Calculated properties

Formula & Symmetry & Case & Functional & Remark & Result \\
\hline
Ta$_2$NbAsP$_2$(010) surface & No. 38 & 19.9 Å film & r2SCAN+D3(BJ)-ATM & - & work function 4.3 eV \\
Fe$_4$TiSi$_3$ & No. 123 & - & HISS & - & computed largest gap near E$_F$ 1.738 eV; computed E$_{LUMO}$ − E$_{HOMO}$ 1.738 eV \\
Ti$_3$V$_2$N$_4$ & No. 12 & - & HSE12s & - & density of states within about 0.2 eV of the Fermi energy 0.178 states/eV per atom \\
Sc$_2$Hf$_3$N$_4$ & No. 164 & - & DFT-PBEsol & - & V/N 13 Å³/atom \\
Ga$_4$SnSb$_2$Te & No. 121 & Hg on the Ga site (Hg$_{Ga}$), 1 in 16 & DFT-HSE06 & - & computed largest gap near E$_F$ 0.431 eV; computed E$_{LUMO}$ − E$_{HOMO}$ 0.000 eV \\
K$_2$LiAgSe$_2$ & No. 115 & - & vdW-DF & - & V/N 27 Å³/atom \\
PdGeSe & Pca21 & - & DFT-r2SCAN & - & V/N 19 Å³/atom \\
Au2Ag7InSn2 & Amm2 & neutral Sn vacancy (next to 6 Ag, 2 In and 4 Sn), 36-atom cell, from the pure elements & vdW-DF & doubtful: it includes the strain energy of another functional's geometry & defect formation enthalpy ΔH$_f$ -1.7 eV \\
Mg$_2$Pt$_5$AsP & No. 99 & - & DFT-HSE06 & doubtful: it includes the strain energy of another functional's geometry & alloy formation enthalpy from the P4/mmm parent compounds Mg$_2$Pt$_5$P$_2$ and Mg$_2$Pt$_5$As$_2$ 3.003 meV atom⁻¹ \\
AgBSe$_2$ & - & Ge on the B site (Ge$_{B}$) in a sheet, 1 in 8 & mBEEF & - & E$_{vac}$ − E$_{VBM}$ 5.5 eV \\
SrAl2H2 & P-3m1 & (11-20) surface, 13.5 Å film & DFT-r2SCAN & - & work function 3.8 eV \\
MgZnO2 & P2/m & neutral O vacancy (next to 5 Mg and 1 Zn), 32-atom cell, from the pure elements & DFT-r2SCAN & - & defect formation enthalpy ΔH$_f$ 6.5 eV \\
Mg4RhCu3 & P4/mmm & neutral H interstitial, 32-atom cell, from the pure elements & r2SCAN+SOC & doubtful: it includes the strain energy of another functional's geometry & defect formation enthalpy ΔH$_f$ -0.1 eV \\
HfTi$_6$Sn$_4$(10$\bar{1}$1) surface & No. 166 & 4.8 Å film & PET-OMat-S (machine-learned potential) & - & surface energy per unit area 1.4 J m⁻² \\
La$_2$Ir$_4$InAs$_3$ & No. 115 & Ge on the As site (Ge$_{As}$) (8-fold site), 1 in 12 & DFT-r2SCAN & - & density of states within about 0.4 eV of the Fermi energy 0.478 states/eV per atom \\
theta-Al2Cu & I4/mcm & V substituting for Cu, 12.5% V & DFT-PBEsol & - & density of states within about 0.4 eV of the Fermi energy 0.418 states/eV per atom \\
Ca2IrRhZn4 & Amm2 & - & DFT (LDA) & - & density of states within about 0.4 eV of the Fermi energy 0.410 states/eV per atom \\
Heusler ScAu$_2$Al(110) surface & - & 11.5 Å film & vdW-DF-cx & doubtful: it includes the strain energy of another functional's geometry & surface energy per unit area 1.6 J m⁻² \\
Sc$_4$Zr & No. 87 & - & N12 & - & density of states within about 0.2 eV of the Fermi energy 1.584 states/eV per atom \\
tetragonal SrTiO3 & I4/mcm & Ag substituting for Ti, 1 in 8 & DFT-r2SCAN & - & lattice parameter a 5.539 Å; c-axis lattice parameter 7.856 Å; average distance from the dopant site to its 6 nearest neighbors 2.038 Å; relative change in mean atomic volume 1.115 % \\
Li$_2$TeCl$_6$ & No. 162 & two-dimensional (2D) nanosheet, 2 layers & vdW-DF3-opt1 & - & E$_{vac}$ − E$_{VBM}$ 7.4 eV \\
CoPt$_2$Al$_4$ & No. 166 & - & HSEsol+SOC & - & computed energy band gap 0.0 eV \\
L12 Fe$_3$Pt(311) surface & - & 5.5 Å film & DFT-r2SCAN & - & net spin moment 2.4 μ_B/atom \\
Sc$_2$ZrN$_3$ & No. 164 & Pb on the Zr site (Pb$_{Zr}$), 1 in 4 & DFT-r2SCAN & - & substitution energy 7.5 eV \\